{"formula": "clean gold (111) surface", "case": "ordered monolayer of the thiol C11H22S (R-SH → RS* + ½ H2, R = undec-10-enyl), surface density 5.49 molecules per nm², 2 in each cell", "xc": "BEEF-vdW on rev-vdW-DF2 geometries", "remark": "not checked against measurements; without the metal adatoms that real thiolates bind; without the herringbone reconstruction", "per-molecule reaction energy ΔE_r (from the uncoated surface and gaseous reactant, ΔE_r < 0 favorable) [eV]": -0.39}
{"formula": "Ge(111), with one H on each top Ge atom", "case": "ordered monolayer of the alkene C6H12 (Ge-H* + R-CH=CH2 → Ge-CH2CH2R*, R = butyl), 4.81 molecules per nm², 2 per cell", "xc": "rev-vdW-DF2", "remark": "not checked against measurements", "per-molecule reaction energy ΔE_r (from the uncoated surface and gaseous reactant, ΔE_r < 0 favorable) [eV]": -1.59, "grafting energy per unit area from the vapour onto the ungrafted surface (negative = favourable) [eV/nm²]": -7.7}
{"formula": "bare GaN(10-10)", "case": "ordered monolayer of the amine C8H19N (R-NH2 → RNH2*, R = octyl), 3.04 molecules per nm², 1 per cell", "xc": "BEEF-vdW on rev-vdW-DF2 geometries", "remark": "not checked against measurements; protons moved, so the layer isn't quite the equation's product", "per-molecule reaction energy ΔE_r (from the uncoated surface and gaseous reactant, ΔE_r < 0 favorable) [eV]": -2.31}
{"formula": "bare Ir(111)", "case": "ordered monolayer of the sulfonic acid C8H18O3S (R-SO3H → RSO3* + ½ H2, R = octyl), 4.49 molecules per nm², 2 per cell", "xc": "rev-vdW-DF2", "remark": "not checked against measurements; a thicker slab probably binds a little more strongly", "per-molecule reaction energy ΔE_r (from the uncoated surface and gaseous reactant, ΔE_r < 0 favorable) [eV]": -1.52, "grafting energy per unit area from the vapour onto the ungrafted surface (negative = favourable) [eV/nm²]": -6.8}
{"formula": "clean rhenium (0001) surface", "case": "ordered monolayer of the carboxylic acid C7H6O2 (R-COOH → RCOO* + ½ H2, R = phenyl), surface density 3.81 molecules per nm², 2 in each cell", "xc": "r²SCAN+rVV10 on rev-vdW-DF2 geometries", "remark": "not checked against measurements; a ring has leant over, and binds through its carbons", "per-molecule reaction energy ΔE_r (from the uncoated surface and gaseous reactant, ΔE_r < 0 favorable) [eV]": -2.22}
{"formula": "bare β-Mo2N(001)", "case": "ordered monolayer of the thiol C12H26S (R-SH → RS* + ½ H2, R = dodecyl), 3.69 molecules per nm², 2 per cell", "xc": "r²SCAN+rVV10 on rev-vdW-DF2 geometries", "remark": "not checked against measurements; r2SCAN+rVV10's magnetism here may be an artefact; the uncoated surface has a lower, rebuilt form", "per-molecule reaction energy ΔE_r (from the uncoated surface and gaseous reactant, ΔE_r < 0 favorable) [eV]": -3.13}
{"formula": "clean rhodium (111) surface", "case": "ordered monolayer of the alcohol C8H18O (R-OH → RO* + ½ H2, R = octyl), surface density 4.02 molecules per nm², 1 in each cell", "xc": "r²SCAN+rVV10 on rev-vdW-DF2 geometries", "remark": "not checked against measurements", "per-molecule reaction energy ΔE_r (from the uncoated surface and gaseous reactant, ΔE_r < 0 favorable) [eV]": -1.10, "work function of the unfunctionalized surface [eV]": 5.24}
{"formula": "bare WC(0001), ending in W", "case": "ordered monolayer of the thiol C18H38S (R-SH → RS* + ½ H2, R = octadecyl), surface density 3.9 molecules per nm², 2 in each cell", "xc": "rev-vdW-DF2", "remark": "not checked against measurements", "per-molecule reaction energy ΔE_r (from the uncoated surface and gaseous reactant, ΔE_r < 0 favorable) [eV]": -4.06, "grafting energy per unit area from the vapour onto the ungrafted surface (negative = favourable) [eV/nm²]": -15.9, "work function of the unfunctionalized surface [eV]": 5.18}
{"formula": "pristine (110) surface of rutile GeO2", "case": "ordered monolayer of the alcohol C18H38O (R-OH → RO* + H*, R = octadecyl, H* on a surface anion), surface density 2.8 molecules per nm², 1 in each cell", "xc": "r²SCAN+rVV10 on rev-vdW-DF2 geometries", "remark": "not checked against measurements; sensitive to the slab's thickness", "per-molecule reaction energy ΔE_r (from the uncoated surface and gaseous reactant, ΔE_r < 0 favorable) [eV]": -3.15}
{"formula": "pristine ZrN(100)", "case": "ordered monolayer of the thiol C8H18S (R-SH → RS* + ½ H2, R = octyl), surface density 3.18 molecules per nm², 1 in each cell", "xc": "BEEF-vdW on rev-vdW-DF2 geometries", "remark": "not checked against measurements", "per-molecule reaction energy ΔE_r (from the uncoated surface and gaseous reactant, ΔE_r < 0 favorable) [eV]": -2.13, "work function of the unfunctionalized surface [eV]": 2.70}
{"formula": "bare Cu(110)", "case": "ordered monolayer of the carboxylic acid C9H18O2 (R-COOH → RCOO* + ½ H2, R = octyl), 5.58 molecules per nm², 1 per cell", "xc": "BEEF-vdW on rev-vdW-DF2 geometries", "remark": "not checked against measurements; a thicker slab binds a little more weakly", "per-molecule reaction energy ΔE_r (from the uncoated surface and gaseous reactant, ΔE_r < 0 favorable) [eV]": -1.19}
{"formula": "pristine AlN(10-10)", "case": "ordered monolayer of the alcohol C4H10O (R-OH → RO* + H*, R = butyl, H* on a surface anion), surface density 3.24 molecules per nm², 1 in each cell", "xc": "BEEF-vdW on rev-vdW-DF2 geometries", "remark": "not checked against measurements", "per-molecule reaction energy ΔE_r (from the uncoated surface and gaseous reactant, ΔE_r < 0 favorable) [eV]": -3.31}
{"formula": "pristine NiAl(110)", "case": "ordered monolayer of the thiol C8H18S (R-SH → RS* + ½ H2, R = octyl), surface density 4.33 molecules per nm², 1 in each cell", "xc": "rev-vdW-DF2", "remark": "not checked against measurements", "per-molecule reaction energy ΔE_r (from the uncoated surface and gaseous reactant, ΔE_r < 0 favorable) [eV]": -1.75, "grafting energy per unit area from the vapour onto the ungrafted surface (negative = favourable) [eV/nm²]": -7.6, "work function of the unfunctionalized surface [eV]": 4.97}
{"formula": "bare θ-TaN(0001), ending in Ta", "case": "ordered monolayer of the thiol C10H5F17S (R-SH → RS* + ½ H2, R = 1H,1H,2H,2H-perfluorodecyl), 3.84 molecules per nm², 2 per cell", "xc": "rev-vdW-DF2", "remark": "not checked against measurements; the uncoated surface has a lower, rebuilt form", "per-molecule reaction energy ΔE_r (from the uncoated surface and gaseous reactant, ΔE_r < 0 favorable) [eV]": -3.61, "grafting energy per unit area from the vapour onto the ungrafted surface (negative = favourable) [eV/nm²]": -13.9}
{"formula": "pristine RuAl(110)", "case": "ordered monolayer of the amine C12H27N (R-NH2 → RNH2*, R = dodecyl), surface density 3.99 molecules per nm², 1 in each cell", "xc": "optB88-vdW on rev-vdW-DF2 geometries", "remark": "not checked against measurements; r2SCAN+rVV10's magnetism here may be an artefact", "per-molecule reaction energy ΔE_r (from the uncoated surface and gaseous reactant, ΔE_r < 0 favorable) [eV]": -2.37}
{"formula": "clean ruthenium (0001) surface", "case": "ordered monolayer of the thiol C6H5F9S (R-SH → RS* + ½ H2, R = 1H,1H,2H,2H-perfluorohexyl), surface density 3.17 molecules per nm², 2 in each cell", "xc": "optB88-vdW on rev-vdW-DF2 geometries", "remark": "not checked against measurements", "per-molecule reaction energy ΔE_r (from the uncoated surface and gaseous reactant, ΔE_r < 0 favorable) [eV]": -2.77}